Relaxed structures from a DFT study of a neutral O atom on C's site in H-covered 3C-SiC(001)-2×1

They can include metastable forms and reference structures, such as a clean host or a free molecule. Learned potentials proposed many of the starting structures, and made any amorphous part.

A slab (C111H32OSi112), relaxed in r2SCAN+rVV10 with the first 48 atoms held:
256
Lattice="12.311 0 0 0 12.311 0 0 0 30" pbc="T T F"
H 0.355 1.539 6
H 2.723 1.539 6
H 6.511 1.539 6
H 8.878 1.539 6
H 0.355 4.617 6
H 2.723 4.617 6
H 6.511 4.617 6
H 8.878 4.617 6
H 0.355 7.694 6
H 2.723 7.694 6
H 6.511 7.694 6
H 8.878 7.694 6
H 0.355 10.772 6
H 2.723 10.772 6
H 6.511 10.772 6
H 8.878 10.772 6
C 0.739 1.539 7.01
C 2.339 1.539 7.01
C 6.894 1.539 7.01
C 8.494 1.539 7.01
C 0.739 4.617 7.01
C 2.339 4.617 7.01
C 6.894 4.617 7.01
C 8.494 4.617 7.01
C 0.739 7.694 7.01
C 2.339 7.694 7.01
C 6.894 7.694 7.01
C 8.494 7.694 7.01
C 0.739 10.772 7.01
C 2.339 10.772 7.01
C 6.894 10.772 7.01
C 8.494 10.772 7.01
Si 0 0 7.913
Si 3.078 0 7.913
Si 6.156 0 7.913
Si 9.233 0 7.913
Si 0 3.078 7.913
Si 3.078 3.078 7.913
Si 6.156 3.078 7.913
Si 9.233 3.078 7.913
Si 0 6.156 7.913
Si 3.078 6.156 7.913
Si 6.156 6.156 7.913
Si 9.233 6.156 7.913
Si 0 9.233 7.913
Si 3.078 9.233 7.913
Si 6.156 9.233 7.913
Si 9.233 9.233 7.913
C 4.617 0 8.925
C 10.772 0 8.925
C 4.617 3.078 8.925
C 10.772 3.077 8.925
C 4.617 6.156 8.925
C 10.772 6.155 8.925
C 4.617 9.234 8.925
C 10.772 9.234 8.925
C 1.539 0 9.146
C 7.695 0 9.146
C 1.539 3.077 9.146
C 7.695 3.078 9.146
C 1.539 6.155 9.146
C 7.695 6.155 9.146
C 1.539 9.234 9.146
C 7.695 9.233 9.146
Si 4.617 1.539 10.098
Si 10.772 1.538 10.098
Si 4.617 4.616 10.098
Si 10.772 4.616 10.097
Si 4.616 7.695 10.098
Si 10.772 7.694 10.098
Si 4.617 10.773 10.098
Si 10.772 10.773 10.098
Si 1.539 1.539 10.155
Si 7.695 1.539 10.155
Si 1.539 4.616 10.155
Si 7.695 4.616 10.155
Si 1.538 7.695 10.156
Si 7.695 7.694 10.156
Si 1.539 10.773 10.156
Si 7.695 10.773 10.156
C 3.108 1.539 11.211
C 6.126 1.538 11.211
C 9.264 1.538 11.211
C 12.281 1.538 11.211
C 3.108 4.616 11.211
C 6.125 4.616 11.211
C 9.264 4.615 11.211
C 12.281 4.615 11.211
C 3.107 7.695 11.212
C 6.125 7.695 11.212
C 9.264 7.694 11.212
C 12.281 7.694 11.212
C 3.108 10.774 11.211
C 6.126 10.773 11.211
C 9.264 10.773 11.212
C 12.281 10.774 11.212
Si 3.099 0.001 12.3
Si 6.135 0.001 12.3
Si 9.255 0.001 12.301
Si 12.29 0.002 12.301
Si 3.099 3.076 12.298
Si 6.134 3.076 12.298
Si 9.256 3.076 12.299
Si 12.29 3.076 12.299
Si 3.098 6.155 12.297
Si 6.134 6.155 12.297
Si 9.256 6.154 12.298
Si 12.289 6.154 12.297
Si 3.098 9.236 12.298
Si 6.134 9.235 12.298
Si 9.256 9.234 12.299
Si 12.289 9.235 12.298
C 1.539 0.003 13.373
C 4.617 0.002 13.405
C 7.695 0.001 13.371
C 10.772 0.002 13.408
C 1.539 3.076 13.371
C 4.617 3.076 13.403
C 7.695 3.074 13.369
C 10.773 3.074 13.405
C 1.537 6.154 13.368
C 4.616 6.155 13.402
C 7.695 6.153 13.368
C 10.773 6.152 13.404
C 1.538 9.237 13.368
C 4.616 9.237 13.402
C 7.695 9.236 13.369
C 10.773 9.234 13.404
Si 1.54 1.541 14.477
Si 4.618 1.539 14.484
Si 7.695 1.537 14.474
Si 10.772 1.539 14.489
Si 1.537 4.614 14.468
Si 4.615 4.615 14.476
Si 7.696 4.612 14.466
Si 10.773 4.611 14.482
Si 1.535 7.697 14.463
Si 4.614 7.697 14.473
Si 7.697 7.695 14.463
Si 10.775 7.693 14.477
Si 1.538 10.776 14.473
Si 4.617 10.776 14.484
Si 7.695 10.774 14.474
Si 10.772 10.774 14.485
C -0.001 1.539 15.571
C 3.086 1.544 15.573
C 6.154 1.536 15.567
C 9.232 1.537 15.574
C 3.08 4.615 15.561
C 6.153 4.611 15.558
C 9.234 4.607 15.565
C 12.309 4.613 15.567
C -0.001 7.693 15.563
C 3.074 7.7 15.552
C 6.153 7.698 15.552
C 9.238 7.692 15.556
C 3.08 10.78 15.564
C 6.154 10.777 15.565
C 9.236 10.774 15.566
C 12.308 10.773 15.567
Si 6.146 3.07 16.648
Si 3.075 6.164 16.63
Si 6.146 6.16 16.625
Si 9.253 6.153 16.637
Si 3.083 9.239 16.644
Si 6.144 9.235 16.646
Si 9.246 9.231 16.647
Si 3.096 0.004 16.666
Si 6.149 0.001 16.67
Si 12.299 -0.001 16.662
Si 3.091 3.081 16.66
Si 9.242 3.07 16.665
Si 12.301 3.076 16.662
Si 12.3 6.154 16.651
Si 12.298 9.233 16.653
Si 9.241 12.308 16.669
C 1.541 0.004 17.72
C 1.547 3.082 17.725
C 7.672 3.067 17.737
C 7.696 6.147 17.692
C 1.542 6.157 17.715
C 4.608 6.171 17.733
C 1.538 9.237 17.712
C 4.607 9.237 17.748
C 7.698 9.226 17.7
C 7.696 12.309 17.73
C 4.622 0.01 17.779
C 4.637 3.088 17.787
C 10.77 3.07 17.776
C 10.772 6.15 17.763
C 10.77 9.226 17.767
C 10.774 12.307 17.775
Si 7.728 4.606 18.726
Si 1.546 1.539 18.795
Si 7.666 1.525 18.842
Si 1.553 4.622 18.788
Si 4.59 4.646 18.794
Si 1.535 7.701 18.78
Si 7.695 7.691 18.758
Si 1.541 10.776 18.787
Si 7.693 10.76 18.788
Si 4.654 1.539 18.928
Si 10.763 1.528 18.9
Si 10.772 4.611 18.873
Si 4.601 7.71 18.852
Si 10.766 7.687 18.875
Si 4.625 10.769 18.876
Si 10.769 10.765 18.884
O 6.18 4.828 19.627
C 0.026 1.544 19.929
C 3.065 1.542 19.923
C 9.209 1.519 19.935
C 0.027 4.617 19.922
C 3.12 4.634 19.935
C 9.177 4.599 19.898
C 0.015 7.696 19.915
C 3.056 7.703 19.913
C 6.162 7.665 19.879
C 9.197 7.67 19.916
C 6.177 10.719 19.894
C 9.217 10.749 19.923
C 0.022 10.773 19.919
C 3.061 10.776 19.919
C 6.179 1.493 19.97
Si 6.474 6.118 20.846
Si 8.846 6.123 20.923
Si 6.493 9.204 20.937
Si 0.352 0 20.963
Si 2.736 0.003 20.962
Si 0.377 3.08 20.964
Si 2.765 3.077 20.964
Si 8.862 3.059 20.988
Si 0.345 6.16 20.952
Si 2.729 6.176 20.963
Si 0.346 9.236 20.956
Si 2.729 9.242 20.956
Si 8.875 9.216 20.954
Si 6.497 12.254 21.01
Si 8.859 12.283 20.981
Si 6.707 2.447 21.629
H 5.792 3.605 21.879
H 5.556 5.868 21.969
H 9.778 3.157 22.155
H 5.77 9.171 22.233
H 5.721 12.012 22.248
H 3.441 0.005 22.268
H 3.473 3.077 22.268
H 12.02 3.091 22.288
H 9.447 6.108 22.28
H 3.403 6.196 22.285
H 11.931 6.161 22.25
H 3.438 9.229 22.26
H 9.58 9.188 22.261
H 11.942 9.23 22.257
H 9.592 12.266 22.272
H 11.949 12.307 22.264

A slab (C111H32OSi112), relaxed in r2SCAN+rVV10 with the first 48 atoms held:
256
Lattice="12.311 0 0 0 12.311 0 0 0 30" pbc="T T F"
H 0.355 1.539 6
H 2.723 1.539 6
H 6.511 1.539 6
H 8.878 1.539 6
H 0.355 4.617 6
H 2.723 4.617 6
H 6.511 4.617 6
H 8.878 4.617 6
H 0.355 7.694 6
H 2.723 7.694 6
H 6.511 7.694 6
H 8.878 7.694 6
H 0.355 10.772 6
H 2.723 10.772 6
H 6.511 10.772 6
H 8.878 10.772 6
C 0.739 1.539 7.01
C 2.339 1.539 7.01
C 6.894 1.539 7.01
C 8.494 1.539 7.01
C 0.739 4.617 7.01
C 2.339 4.617 7.01
C 6.894 4.617 7.01
C 8.494 4.617 7.01
C 0.739 7.694 7.01
C 2.339 7.694 7.01
C 6.894 7.694 7.01
C 8.494 7.694 7.01
C 0.739 10.772 7.01
C 2.339 10.772 7.01
C 6.894 10.772 7.01
C 8.494 10.772 7.01
Si 0 0 7.913
Si 3.078 0 7.913
Si 6.156 0 7.913
Si 9.233 0 7.913
Si 0 3.078 7.913
Si 3.078 3.078 7.913
Si 6.156 3.078 7.913
Si 9.233 3.078 7.913
Si 0 6.156 7.913
Si 3.078 6.156 7.913
Si 6.156 6.156 7.913
Si 9.233 6.156 7.913
Si 0 9.233 7.913
Si 3.078 9.233 7.913
Si 6.156 9.233 7.913
Si 9.233 9.233 7.913
C 4.617 0 8.925
C 10.772 0 8.926
C 4.617 3.078 8.925
C 10.772 3.078 8.925
C 4.617 6.156 8.925
C 10.772 6.156 8.925
C 4.617 9.233 8.925
C 10.772 9.233 8.925
C 1.539 0 9.146
C 7.695 0 9.146
C 1.539 3.078 9.146
C 7.694 3.078 9.146
C 1.539 6.156 9.146
C 7.694 6.156 9.146
C 1.539 9.233 9.146
C 7.695 9.233 9.146
Si 4.616 1.539 10.098
Si 10.772 1.539 10.098
Si 4.616 4.617 10.097
Si 10.772 4.618 10.097
Si 4.616 7.695 10.098
Si 10.772 7.695 10.098
Si 4.616 10.771 10.098
Si 10.773 10.771 10.098
Si 1.539 1.539 10.156
Si 7.695 1.539 10.156
Si 1.539 4.617 10.155
Si 7.695 4.617 10.155
Si 1.539 7.695 10.155
Si 7.695 7.695 10.155
Si 1.539 10.771 10.156
Si 7.695 10.772 10.156
C 3.107 1.538 11.212
C 6.125 1.538 11.212
C 9.264 1.539 11.212
C 12.281 1.539 11.212
C 3.107 4.617 11.211
C 6.125 4.617 11.211
C 9.264 4.618 11.211
C 12.281 4.618 11.211
C 3.107 7.695 11.211
C 6.125 7.695 11.211
C 9.264 7.695 11.211
C 12.281 7.695 11.211
C 3.107 10.77 11.211
C 6.125 10.771 11.211
C 9.264 10.771 11.212
C 12.281 10.77 11.212
Si 9.256 -0.001 12.298
Si 3.097 3.078 12.297
Si 6.134 3.078 12.297
Si 9.256 3.079 12.298
Si 12.289 3.08 12.297
Si 3.098 6.157 12.298
Si 6.134 6.157 12.297
Si 9.256 6.158 12.298
Si 12.29 6.158 12.299
Si 3.099 9.232 12.3
Si 6.134 9.233 12.299
Si 9.256 9.233 12.3
Si 12.29 9.232 12.301
Si 3.098 12.309 12.298
Si 6.134 12.309 12.298
Si 12.29 12.309 12.298
C 1.538 3.08 13.37
C 4.615 3.078 13.402
C 7.695 3.08 13.368
C 10.773 3.081 13.404
C 1.539 6.157 13.371
C 4.616 6.157 13.403
C 7.695 6.159 13.369
C 10.773 6.159 13.405
C 1.54 9.23 13.374
C 4.616 9.231 13.405
C 7.695 9.233 13.371
C 10.772 9.232 13.408
C 1.538 12.308 13.369
C 4.616 12.307 13.402
C 7.695 12.308 13.368
C 10.774 12.31 13.403
Si 1.534 1.537 14.465
Si 4.613 1.535 14.473
Si 7.696 1.537 14.462
Si 10.775 1.539 14.476
Si 1.536 4.62 14.47
Si 4.614 4.619 14.476
Si 7.696 4.621 14.465
Si 10.773 4.622 14.481
Si 1.541 7.693 14.477
Si 4.618 7.694 14.483
Si 7.695 7.696 14.472
Si 10.773 7.695 14.488
Si 1.539 10.769 14.474
Si 4.617 10.768 14.484
Si 7.696 10.771 14.473
Si 10.773 10.771 14.485
C 3.073 1.532 15.553
C 6.151 1.534 15.551
C 9.239 1.539 15.554
C 12.308 1.542 15.565
C 3.079 4.618 15.563
C 6.152 4.622 15.557
C 9.235 4.626 15.564
C 12.309 4.621 15.568
C 0 7.694 15.572
C 3.086 7.689 15.574
C 6.153 7.697 15.565
C 9.232 7.697 15.571
C 3.081 10.764 15.566
C 6.153 10.768 15.565
C 9.237 10.772 15.566
C 12.31 10.773 15.567
Si 9.246 0.002 16.648
Si 3.072 3.069 16.631
Si 6.143 3.072 16.622
Si 9.255 3.077 16.632
Si 6.146 6.163 16.646
Si 3.083 12.305 16.646
Si 6.143 12.309 16.647
Si 12.297 0.002 16.654
Si 12.297 3.082 16.655
Si 3.091 6.153 16.662
Si 9.243 6.165 16.662
Si 12.301 6.158 16.663
Si 3.098 9.227 16.668
Si 6.15 9.232 16.666
Si 9.243 9.236 16.666
Si 12.302 9.235 16.661
C 7.696 0.008 17.702
C 1.539 3.076 17.717
C 4.604 3.061 17.732
C 7.698 3.08 17.681
C 1.547 6.151 17.728
C 7.671 6.169 17.734
C 1.544 9.228 17.722
C 7.696 9.232 17.725
C 1.537 12.308 17.714
C 10.768 0.01 17.768
C 10.767 3.087 17.767
C 4.639 6.149 17.79
C 10.769 6.165 17.775
C 4.626 9.22 17.783
C 10.777 9.24 17.771
C 4.608 12.306 17.753
Si 7.729 4.616 18.707
Si 1.533 1.533 18.782
Si 7.692 1.545 18.761
Si 1.547 4.612 18.793
Si 4.587 4.586 18.795
Si 1.549 7.694 18.799
Si 7.678 7.711 18.85
Si 1.541 10.768 18.788
Si 7.693 10.783 18.784
Si 4.6 1.525 18.856
Si 10.763 1.549 18.878
Si 10.757 4.63 18.88
Si 4.653 7.693 18.94
Si 10.767 7.706 18.896
Si 4.623 10.772 18.878
Si 10.769 10.78 18.881
O 6.186 4.391 19.597
C 0.013 1.537 19.916
C 3.054 1.531 19.915
C 6.161 1.575 19.881
C 9.194 1.57 19.92
C 0.015 4.616 19.923
C 3.117 4.599 19.937
C 9.153 4.649 19.903
C 0.027 7.691 19.927
C 3.067 7.69 19.934
C 9.221 7.714 19.931
C 0.02 10.771 19.919
C 3.061 10.768 19.921
C 6.178 10.816 19.9
C 9.214 10.796 19.918
C 6.192 7.718 19.992
Si 6.492 0.033 20.937
Si 6.464 3.133 20.865
Si 8.833 3.119 20.932
Si 8.873 0.02 20.953
Si 0.34 3.074 20.953
Si 2.725 3.058 20.965
Si 0.374 6.154 20.963
Si 2.768 6.151 20.975
Si 8.828 6.198 20.993
Si 0.351 9.233 20.962
Si 2.734 9.231 20.968
Si 6.508 9.281 20.979
Si 8.871 9.256 20.97
Si 0.344 12.308 20.956
Si 2.728 12.303 20.957
Si 6.509 6.44 21.52
H 5.523 3.37 21.968
H 5.771 0.059 22.235
H 9.718 6.098 22.183
H 5.739 9.446 22.235
H 3.436 0.004 22.261
H 9.578 0.04 22.26
H 11.941 0.002 22.258
H 3.392 3.036 22.291
H 9.448 3.14 22.282
H 11.928 3.07 22.252
H 3.456 6.142 22.288
H 12.005 6.148 22.282
H 3.436 9.237 22.275
H 11.95 9.236 22.265
H 9.605 9.282 22.26
H 6.835 7.496 22.568

A slab (C111H32OSi112), relaxed in r2SCAN+rVV10 with the first 48 atoms held:
256
Lattice="12.311 0 0 0 12.311 0 0 0 30" pbc="T T F"
H 0.355 1.539 6
H 2.723 1.539 6
H 6.511 1.539 6
H 8.878 1.539 6
H 0.355 4.617 6
H 2.723 4.617 6
H 6.511 4.617 6
H 8.878 4.617 6
H 0.355 7.694 6
H 2.723 7.694 6
H 6.511 7.694 6
H 8.878 7.694 6
H 0.355 10.772 6
H 2.723 10.772 6
H 6.511 10.772 6
H 8.878 10.772 6
C 0.739 1.539 7.01
C 2.339 1.539 7.01
C 6.894 1.539 7.01
C 8.494 1.539 7.01
C 0.739 4.617 7.01
C 2.339 4.617 7.01
C 6.894 4.617 7.01
C 8.494 4.617 7.01
C 0.739 7.694 7.01
C 2.339 7.694 7.01
C 6.894 7.694 7.01
C 8.494 7.694 7.01
C 0.739 10.772 7.01
C 2.339 10.772 7.01
C 6.894 10.772 7.01
C 8.494 10.772 7.01
Si 0 0 7.913
Si 3.078 0 7.913
Si 6.156 0 7.913
Si 9.233 0 7.913
Si 0 3.078 7.913
Si 3.078 3.078 7.913
Si 6.156 3.078 7.913
Si 9.233 3.078 7.913
Si 0 6.156 7.913
Si 3.078 6.156 7.913
Si 6.156 6.156 7.913
Si 9.233 6.156 7.913
Si 0 9.233 7.913
Si 3.078 9.233 7.913
Si 6.156 9.233 7.913
Si 9.233 9.233 7.913
C 4.616 0 8.926
C 10.773 0 8.925
C 4.616 3.077 8.926
C 10.773 3.077 8.926
C 4.616 6.156 8.927
C 10.773 6.156 8.926
C 4.616 9.234 8.926
C 10.773 9.234 8.926
C 1.538 0 9.146
C 7.693 0 9.145
C 1.539 3.078 9.147
C 7.694 3.078 9.147
C 1.539 6.156 9.146
C 7.694 6.156 9.146
C 1.539 9.233 9.147
C 7.694 9.234 9.147
Si 4.615 1.54 10.1
Si 10.773 1.539 10.098
Si 4.616 4.615 10.099
Si 10.774 4.615 10.098
Si 4.616 7.696 10.099
Si 10.774 7.696 10.098
Si 4.615 10.771 10.1
Si 10.773 10.772 10.098
Si 1.538 1.538 10.156
Si 7.693 1.537 10.156
Si 1.539 4.618 10.156
Si 7.694 4.617 10.157
Si 1.539 7.693 10.156
Si 7.694 7.694 10.157
Si 1.538 10.773 10.156
Si 7.693 10.774 10.156
C 3.105 1.538 11.215
C 6.123 1.538 11.214
C 9.264 1.535 11.209
C 12.283 1.539 11.215
C 3.106 4.617 11.214
C 6.124 4.616 11.212
C 9.266 4.615 11.209
C 12.283 4.617 11.214
C 3.106 7.694 11.214
C 6.124 7.695 11.212
C 9.266 7.696 11.209
C 12.283 7.694 11.214
C 3.105 10.773 11.215
C 6.123 10.773 11.214
C 9.264 10.776 11.209
C 12.283 10.772 11.215
Si 3.095 0 12.3
Si 6.131 0 12.3
Si 9.249 0 12.297
Si 12.287 0 12.3
Si 3.098 3.078 12.297
Si 6.134 3.078 12.297
Si 9.258 3.074 12.29
Si 12.29 3.079 12.299
Si 3.099 6.156 12.297
Si 6.137 6.156 12.292
Si 9.256 6.156 12.288
Si 12.291 6.156 12.298
Si 3.098 9.233 12.297
Si 6.134 9.233 12.297
Si 9.258 9.237 12.29
Si 12.29 9.232 12.299
C 1.535 0 13.378
C 4.611 0 13.411
C 7.688 0 13.374
C 10.767 0 13.407
C 1.542 3.083 13.382
C 4.611 3.078 13.405
C 7.7 3.073 13.362
C 10.773 3.076 13.402
C 1.542 6.156 13.376
C 4.616 6.156 13.411
C 7.697 6.156 13.353
C 10.773 6.156 13.405
C 1.542 9.228 13.382
C 4.611 9.233 13.405
C 7.7 9.238 13.362
C 10.773 9.235 13.402
Si 1.531 1.539 14.475
Si 4.61 1.543 14.484
Si 7.689 1.539 14.469
Si 10.765 1.541 14.48
Si 1.536 4.628 14.479
Si 4.613 4.61 14.477
Si 7.711 4.623 14.455
Si 10.775 4.611 14.477
Si 1.536 7.683 14.479
Si 4.613 7.701 14.477
Si 7.711 7.688 14.455
Si 10.775 7.7 14.477
Si 1.531 10.772 14.475
Si 4.61 10.768 14.484
Si 7.689 10.772 14.469
Si 10.765 10.77 14.48
C 6.154 4.574 15.529
C 6.154 7.737 15.529
C 3.072 1.542 15.573
C 6.142 1.539 15.57
C 9.227 1.538 15.566
C 12.3 1.539 15.57
C 3.093 4.629 15.595
C 9.244 4.608 15.561
C 12.308 4.617 15.57
C 3.093 7.682 15.595
C 9.244 7.703 15.561
C 12.308 7.694 15.57
C 3.072 10.769 15.573
C 6.142 10.772 15.57
C 9.227 10.773 15.566
C 12.3 10.772 15.57
Si 6.484 6.156 16.386
Si 6.136 0 16.65
Si 9.23 0 16.648
Si 6.129 3.076 16.648
Si 9.24 3.076 16.646
Si 3.003 6.156 16.641
Si 9.249 6.156 16.628
Si 6.129 9.235 16.648
Si 9.24 9.235 16.646
Si 3.073 0 16.655
Si 12.287 0 16.653
Si 3.076 3.076 16.656
Si 12.284 3.078 16.653
Si 12.29 6.156 16.65
Si 3.076 9.235 16.656
Si 12.284 9.233 16.653
C 1.525 0 17.722
C 7.681 0 17.717
C 1.525 3.081 17.724
C 7.679 3.081 17.712
C 1.521 6.156 17.738
C 7.721 6.156 17.73
C 1.525 9.231 17.724
C 7.679 9.23 17.712
C 4.601 0 17.771
C 10.756 0 17.771
C 4.598 3.113 17.777
C 10.758 3.077 17.773
C 10.77 6.156 17.767
C 4.598 9.198 17.777
C 10.758 9.234 17.773
O 4.364 6.156 17.966
Si 1.519 1.538 18.786
Si 7.679 1.539 18.777
Si 1.506 4.613 18.798
Si 7.68 4.621 18.772
Si 1.506 7.698 18.798
Si 7.68 7.69 18.772
Si 1.519 10.773 18.786
Si 7.679 10.772 18.777
Si 4.597 1.544 18.885
Si 10.753 1.539 18.877
Si 4.563 4.571 18.942
Si 10.752 4.616 18.872
Si 4.563 7.74 18.942
Si 10.752 7.695 18.872
Si 4.597 10.768 18.885
Si 10.753 10.772 18.877
C -0.001 1.537 19.923
C 3.037 1.542 19.927
C 6.158 1.54 19.916
C 9.192 1.541 19.923
C 6.144 4.64 19.891
C 9.19 4.618 19.916
C 12.303 4.615 19.932
C 6.144 7.671 19.891
C 9.19 7.693 19.916
C 12.303 7.696 19.932
C -0.001 10.774 19.923
C 3.037 10.769 19.927
C 6.158 10.771 19.916
C 9.192 10.77 19.923
C 3.019 4.617 19.95
C 3.019 7.694 19.95
Si 6.474 3.087 20.936
Si 8.857 3.083 20.95
Si 8.86 6.156 20.949
Si 6.474 9.224 20.936
Si 8.857 9.229 20.95
Si 0.327 0 20.96
Si 2.709 0 20.961
Si 6.486 0 20.955
Si 8.865 0 20.957
Si 0.314 3.071 20.965
Si 2.693 3.065 20.979
Si 0.31 6.156 20.968
Si 2.684 6.156 20.989
Si 6.487 6.156 20.952
Si 0.314 9.24 20.965
Si 2.693 9.246 20.979
H 5.745 3.116 22.229
H 5.735 6.156 22.234
H 5.744 9.195 22.229
H 3.424 0 22.264
H 5.763 0 22.253
H 9.576 0 22.262
H 11.927 0 22.265
H 3.408 3.072 22.28
H 9.542 3.087 22.268
H 11.908 3.07 22.266
H 3.416 6.156 22.282
H 9.568 6.156 22.256
H 11.897 6.156 22.265
H 3.408 9.239 22.28
H 9.542 9.224 22.268
H 11.908 9.242 22.266

A slab (C111H32OSi112), relaxed in r2SCAN+rVV10 with the first 48 atoms held:
256
Lattice="12.311 0 0 0 12.311 0 0 0 30" pbc="T T F"
H 0.355 1.539 6
H 2.723 1.539 6
H 6.511 1.539 6
H 8.878 1.539 6
H 0.355 4.617 6
H 2.723 4.617 6
H 6.511 4.617 6
H 8.878 4.617 6
H 0.355 7.694 6
H 2.723 7.694 6
H 6.511 7.694 6
H 8.878 7.694 6
H 0.355 10.772 6
H 2.723 10.772 6
H 6.511 10.772 6
H 8.878 10.772 6
C 0.739 1.539 7.01
C 2.339 1.539 7.01
C 6.894 1.539 7.01
C 8.494 1.539 7.01
C 0.739 4.617 7.01
C 2.339 4.617 7.01
C 6.894 4.617 7.01
C 8.494 4.617 7.01
C 0.739 7.694 7.01
C 2.339 7.694 7.01
C 6.894 7.694 7.01
C 8.494 7.694 7.01
C 0.739 10.772 7.01
C 2.339 10.772 7.01
C 6.894 10.772 7.01
C 8.494 10.772 7.01
Si 0 0 7.913
Si 3.078 0 7.913
Si 6.156 0 7.913
Si 9.233 0 7.913
Si 0 3.078 7.913
Si 3.078 3.078 7.913
Si 6.156 3.078 7.913
Si 9.233 3.078 7.913
Si 0 6.156 7.913
Si 3.078 6.156 7.913
Si 6.156 6.156 7.913
Si 9.233 6.156 7.913
Si 0 9.233 7.913
Si 3.078 9.233 7.913
Si 6.156 9.233 7.913
Si 9.233 9.233 7.913
C 4.617 0 8.926
C 10.771 0 8.925
C 4.617 3.078 8.926
C 10.772 3.077 8.926
C 4.617 6.156 8.927
C 10.771 6.156 8.926
C 4.617 9.234 8.926
C 10.772 9.234 8.926
C 1.54 0 9.145
C 7.695 0 9.146
C 1.54 3.078 9.147
C 7.694 3.078 9.147
C 1.539 6.156 9.146
C 7.694 6.156 9.146
C 1.54 9.234 9.147
C 7.694 9.233 9.147
Si 4.618 1.54 10.1
Si 10.771 1.539 10.098
Si 4.617 4.615 10.099
Si 10.771 4.615 10.098
Si 4.617 7.696 10.099
Si 10.771 7.696 10.098
Si 4.618 10.771 10.1
Si 10.771 10.772 10.098
Si 1.54 1.538 10.156
Si 7.695 1.538 10.156
Si 1.539 4.617 10.157
Si 7.694 4.618 10.156
Si 1.539 7.694 10.157
Si 7.694 7.693 10.156
Si 1.54 10.774 10.156
Si 7.695 10.773 10.156
C 3.11 1.538 11.214
C 6.129 1.538 11.214
C 9.262 1.539 11.215
C 12.28 1.535 11.209
C 3.11 4.616 11.212
C 6.127 4.617 11.214
C 9.261 4.617 11.214
C 12.278 4.615 11.209
C 3.11 7.695 11.212
C 6.127 7.694 11.214
C 9.261 7.694 11.214
C 12.278 7.696 11.209
C 3.11 10.773 11.214
C 6.129 10.773 11.214
C 9.261 10.772 11.215
C 12.28 10.776 11.209
Si 3.103 0 12.299
Si 6.139 0 12.3
Si 9.257 0 12.3
Si 12.295 0 12.297
Si 3.099 3.078 12.296
Si 6.135 3.078 12.297
Si 9.254 3.079 12.299
Si 12.286 3.074 12.29
Si 3.096 6.156 12.291
Si 6.135 6.156 12.297
Si 9.253 6.156 12.298
Si 12.288 6.156 12.288
Si 3.099 9.233 12.296
Si 6.135 9.233 12.297
Si 9.254 9.232 12.299
Si 12.286 9.237 12.29
C 1.545 0 13.374
C 4.623 0 13.411
C 7.698 0 13.378
C 10.777 0 13.407
C 1.533 3.073 13.362
C 4.622 3.078 13.405
C 7.691 3.083 13.382
C 10.771 3.076 13.402
C 1.536 6.156 13.353
C 4.617 6.156 13.411
C 7.692 6.156 13.376
C 10.772 6.156 13.405
C 1.533 9.238 13.362
C 4.622 9.234 13.405
C 7.691 9.228 13.382
C 10.771 9.235 13.402
Si 1.545 1.539 14.468
Si 4.624 1.543 14.483
Si 7.702 1.539 14.474
Si 10.78 1.541 14.48
Si 1.522 4.624 14.455
Si 4.62 4.61 14.477
Si 7.697 4.628 14.479
Si 10.77 4.611 14.477
Si 1.522 7.688 14.455
Si 4.62 7.701 14.477
Si 7.697 7.683 14.479
Si 10.77 7.7 14.477
Si 1.545 10.772 14.468
Si 4.624 10.768 14.483
Si 7.702 10.772 14.474
Si 10.78 10.77 14.48
C 3.08 4.574 15.529
C 3.08 7.737 15.529
C 0.007 1.538 15.566
C 3.091 1.539 15.57
C 6.161 1.542 15.573
C 9.245 1.539 15.569
C 6.141 4.63 15.594
C 9.236 4.617 15.57
C 12.301 4.608 15.561
C 6.141 7.682 15.594
C 9.236 7.694 15.57
C 12.301 7.704 15.561
C 0.007 10.773 15.566
C 3.091 10.772 15.57
C 6.161 10.769 15.573
C 9.245 10.772 15.569
Si 2.748 6.156 16.385
Si 0.003 0 16.647
Si 3.098 0 16.649
Si 3.105 3.077 16.648
Si 12.305 3.076 16.646
Si 6.23 6.156 16.641
Si 9.255 6.156 16.65
Si 12.296 6.156 16.627
Si 3.105 9.235 16.648
Si 12.305 9.235 16.646
Si 6.16 0 16.654
Si 9.258 0 16.653
Si 6.157 3.077 16.656
Si 9.261 3.078 16.653
Si 6.157 9.235 16.656
Si 9.261 9.234 16.653
C 1.552 0 17.716
C 7.709 0 17.721
C 1.554 3.082 17.711
C 7.709 3.081 17.723
C 1.511 6.156 17.729
C 7.713 6.156 17.738
C 1.554 9.23 17.711
C 7.709 9.231 17.723
C 4.633 0 17.771
C 10.789 0 17.77
C 4.635 3.113 17.777
C 10.786 3.077 17.773
C 10.774 6.156 17.766
C 4.635 9.199 17.777
C 10.786 9.234 17.773
O 4.871 6.156 17.965
Si 1.554 1.539 18.777
Si 7.715 1.538 18.786
Si 1.554 4.621 18.772
Si 7.727 4.613 18.798
Si 1.554 7.69 18.772
Si 7.727 7.698 18.798
Si 1.554 10.772 18.777
Si 7.715 10.774 18.786
Si 4.636 1.544 18.885
Si 10.791 1.539 18.877
Si 4.671 4.571 18.941
Si 10.792 4.617 18.872
Si 4.671 7.74 18.941
Si 10.792 7.695 18.872
Si 4.636 10.768 18.885
Si 10.791 10.772 18.877
C 0.041 1.541 19.922
C 3.076 1.541 19.915
C 6.196 1.542 19.927
C 9.234 1.537 19.923
C 0.044 4.618 19.916
C 3.09 4.641 19.89
C 6.214 4.617 19.95
C 9.242 4.615 19.931
C 0.044 7.693 19.916
C 3.09 7.671 19.89
C 6.214 7.695 19.95
C 9.242 7.696 19.931
C 0.041 10.77 19.922
C 3.076 10.771 19.915
C 6.196 10.769 19.927
C 9.235 10.774 19.923
Si 0.377 3.083 20.949
Si 2.759 3.088 20.935
Si 0.373 6.156 20.949
Si 0.377 9.229 20.949
Si 2.76 9.224 20.935
Si 0.369 0 20.957
Si 2.748 0 20.954
Si 6.525 0 20.961
Si 8.906 0 20.96
Si 6.54 3.066 20.979
Si 8.919 3.072 20.964
Si 2.746 6.156 20.951
Si 6.549 6.156 20.989
Si 8.923 6.156 20.967
Si 6.54 9.246 20.979
Si 8.919 9.24 20.964
H 3.489 3.117 22.228
H 3.498 6.156 22.233
H 3.489 9.195 22.228
H 3.47 0 22.253
H 5.81 0 22.263
H 9.617 0 22.264
H 11.969 0 22.261
H 5.825 3.073 22.28
H 9.636 3.069 22.265
H 12.002 3.087 22.267
H 5.817 6.156 22.281
H 9.648 6.156 22.264
H 11.977 6.156 22.256
H 5.825 9.238 22.28
H 9.637 9.242 22.265
H 12.002 9.224 22.267
